Calculations on Nb2Mo2VCr3C4 [I4mm] with SevenNet-0 (machine-learned potential) yield a polycrystalline shear modulus in the Voigt-Reuss-Hill approximation of 70.47 GPa, a Young's modulus (Voigt–Reuss–Hill average) of 195.0 GPa, a highest zone-center phonon frequency of the computed cell of 730.8 cm-1, a NbMoCr2C2–NbMoV2C2 mixing energy (P4mm endmembers as reference) of -0.183 meV atom⁻¹, a ν_VRH of 0.384 and a longitudinal wave speed c_L in a polycrystal of 6.930 km s⁻¹.
Calculations on AlB2-type YB2 [P6/mmm] with PET-OMAD-S (machine-learned potential) yield a polycrystalline shear modulus in the Voigt-Reuss-Hill approximation of 139.6 GPa, a Young's modulus (Voigt–Reuss–Hill average) of 321.5 GPa, an elastic tensor component C11 of 329.1 GPa, an elastic tensor component C12 of 50.50 GPa, an elastic tensor component C13 of 78.29 GPa and an elastic tensor component C33 of 312.6 GPa.
Calculations on CdO [P4_2/mnm] with GGA-PBEsol yield a polycrystalline shear modulus in the Voigt-Reuss-Hill approximation of 13.44 GPa, a Young's modulus (Voigt–Reuss–Hill average) of 38.44 GPa, an elastic tensor component C11 of 92.81 GPa, an elastic tensor component C12 of 80.71 GPa, an elastic tensor component C13 of 97.16 GPa and an elastic tensor component C33 of 155.9 GPa.
With SevenNet-l3i5 (machine-learned potential), we obtain for Zr3Ti3AgIn [R3] a polycrystalline shear modulus in the Voigt-Reuss-Hill approximation of 24.33 GPa, a Young's modulus (Voigt–Reuss–Hill average) of 67.40 GPa, a highest zone-center phonon frequency of the computed cell of 176.0 cm-1, a Zr6AgIn–Ti6AgIn mixing energy (Pm-3 endmembers as reference) of 18.07 meV atom⁻¹, a ν_VRH of 0.385 and a longitudinal wave speed c_L in a polycrystal of 4.421 km s⁻¹.
With optPBE-vdW, we obtain for Pb3SnS2Se2 [Cmmm] a polycrystalline shear modulus in the Voigt-Reuss-Hill approximation of 28.31 GPa, a Young's modulus (Voigt–Reuss–Hill average) of 71.26 GPa, a ν_VRH of 0.258, a longitudinal wave speed c_L in a polycrystal of 3.521 km s⁻¹, a transverse elastic wave velocity in the polycrystal of 2.010 km s⁻¹ and an elastic-constant Debye temperature T_D of 217.7 K.
With GGA-PBEsol, we obtain for SrCa2PbTe4 [P2/m] a polycrystalline shear modulus in the Voigt-Reuss-Hill approximation of 23.05 GPa, a Young's modulus (Voigt–Reuss–Hill average) of 58.05 GPa, a ν_VRH of 0.259, a longitudinal wave speed c_L in a polycrystal of 3.573 km s⁻¹, a transverse elastic wave velocity in the polycrystal of 2.037 km s⁻¹ and an elastic-constant Debye temperature T_D of 210.0 K.
With GGA-PBEsol, we obtain for 4H-SiC (at 7.5 GPa) a polycrystalline shear modulus in the Voigt-Reuss-Hill approximation of 191.3 GPa, a Young's modulus (Voigt–Reuss–Hill average) of 457.7 GPa, an elastic tensor component C11 of 535.4 GPa, an elastic tensor component C12 of 141.7 GPa and an elastic tensor component C13 of 79.08 GPa. In the lab, SiC (4-layer polytype, P63mc) at ambient pressure shows a Young's modulus of 435 GPa (ceramic, mixed 4H/6H, powder with 0.6 wt% O, 3.21 g/cm3). In the lab, SiC (hexagonal (4H, 6H), P63mc) at ambient pressure shows a C11 of 502 GPa (single crystal, one value given for both 4H and 6H), a C12 of 95 GPa (single crystal, one value given for both 4H and 6H) and a C13 of 56 GPa (single crystal, one value given for both 4H and 6H). In the lab, SiC (α (mainly 6H), P63mc) shows a shear modulus of 183 GPa (ceramic, pressureless sintered with B, residual graphite, density 3.163 g/cm3, ultrasonic wave speeds).
Calculations on In5Ga2As7 [R3m] with GGA-PBEsol yield a polycrystalline shear modulus in the Voigt-Reuss-Hill approximation of 28.71 GPa, a Young's modulus (Voigt–Reuss–Hill average) of 73.95 GPa, an elastic tensor component C11 of 100.2 GPa, an elastic tensor component C12 of 38.50 GPa, an elastic tensor component C13 of 33.31 GPa and an elastic tensor component C33 of 112.2 GPa.
Calculations on TaTi3C2 [Pm] with PET-OMat-S (machine-learned potential) yield a polycrystalline shear modulus in the Voigt-Reuss-Hill approximation of 50.26 GPa, a Young's modulus (Voigt–Reuss–Hill average) of 136.1 GPa, a ν_VRH of 0.353, a longitudinal wave speed c_L in a polycrystal of 5.562 km s⁻¹, a transverse elastic wave velocity in the polycrystal of 2.648 km s⁻¹ and an elastic-constant Debye temperature T_D of 372.8 K.
With PET-OMAD-S (machine-learned potential), we obtain for ordered Hf0.5Zr1.5P [I4mm] a polycrystalline shear modulus in the Voigt-Reuss-Hill approximation of 60.84 GPa, a Young's modulus (Voigt–Reuss–Hill average) of 159.7 GPa, an elastic tensor component C11 of 184.8 GPa, an elastic tensor component C12 of 146.6 GPa, an elastic tensor component C13 of 81.73 GPa and an elastic tensor component C33 of 289.0 GPa.
With GGA-PBEsol, we obtain for Ag2BiAsO6 [C2] a polycrystalline shear modulus in the Voigt-Reuss-Hill approximation of 22.48 GPa, a Young's modulus (Voigt–Reuss–Hill average) of 62.52 GPa, a highest zone-center phonon frequency of the computed cell of 607.1 cm-1, a ν_VRH of 0.391, a longitudinal wave speed c_L in a polycrystal of 4.146 km s⁻¹ and a transverse elastic wave velocity in the polycrystal of 1.757 km s⁻¹.
With PET-OMAD-S (machine-learned potential), we obtain for Cu [Fm-3m] a polycrystalline shear modulus in the Voigt-Reuss-Hill approximation of 51.65 GPa, a Young's modulus (Voigt–Reuss–Hill average) of 139.2 GPa, an elastic tensor component C11 of 185.3 GPa, an elastic tensor component C12 of 135.5 GPa, an elastic tensor component C44 of 83.77 GPa and a ν_VRH of 0.347. Experimentally, Cu (Fm-3m) has a shear modulus of 46.4 GPa (annealed), a Young's modulus of 120 GPa (293 K, soft), a C11 of 169 GPa (cubic, single crystal, 298 K, adiabatic), a C12 of 124.9 GPa (single crystal, extrapolated to 0 K), a C44 of 75.3 GPa (fcc) and a Poisson's ratio of 0.33 (fcc, approximate).
With PET-OMAD-S (machine-learned potential), we obtain for VPtGa [F-43m] a polycrystalline shear modulus in the Voigt-Reuss-Hill approximation of 52.98 GPa, a Young's modulus (Voigt–Reuss–Hill average) of 143.8 GPa, an elastic tensor component C11 of 214.0 GPa, an elastic tensor component C12 of 144.7 GPa, an elastic tensor component C44 of 70.40 GPa and a ν_VRH of 0.357.
Calculations on Ba3GeS5 [P-43m] with MACE-MPA-0 (machine-learned potential) yield a polycrystalline shear modulus in the Voigt-Reuss-Hill approximation of 12.61 GPa, a Young's modulus (Voigt–Reuss–Hill average) of 34.27 GPa, an elastic tensor component C11 of 53.57 GPa, an elastic tensor component C12 of 34.06 GPa, an elastic tensor component C44 of 14.96 GPa and a highest zone-center phonon frequency of the computed cell of 365.1 cm-1.
With GGA-PBEsol, we obtain for CdHg2S3 [I-4m2] a polycrystalline shear modulus in the Voigt-Reuss-Hill approximation of 16.30 GPa, a Young's modulus (Voigt–Reuss–Hill average) of 44.89 GPa, an elastic tensor component C11 of 88.78 GPa, an elastic tensor component C12 of 38.74 GPa, an elastic tensor component C13 of 54.72 GPa and an elastic tensor component C33 of 71.59 GPa.
With GGA-PBEsol, we obtain for Al2B4As3Sb3 [P3m1] a polycrystalline shear modulus in the Voigt-Reuss-Hill approximation of 62.65 GPa, a Young's modulus (Voigt–Reuss–Hill average) of 153.4 GPa, an elastic tensor component C11 of 183.4 GPa, an elastic tensor component C12 of 44.40 GPa and an elastic tensor component C13 of 40.35 GPa.